Computed values

When [VO(C2H6O7P2)(H2O)3](aq) (octahedral, doublet, ligand bound by 2 phosphoryl O, protonated at alcohol O and phosphoryl O ×2; ligand, in any protonation state: 1-hydroxyethane-1,1-diphosphonate) is calculated with B3LYP-D4/C-PCM with 12 explicit outer waters, the mean bond length from V to the ligand's phosphoryl O is 1.958 Å, the mean bond length from V to oxo is 1.597 Å, the mean bond length from V to water is 2.164 Å, the number of hydrogen bonds donated to the outer waters is 8 and the number of hydrogen bonds accepted from the outer waters is 7.